DFT results

* ReCo2O6 in P42nm, #102: r2SCAN+U density 7.36 g/cm3, decomposition energy (negative if stable) 115 meV per atom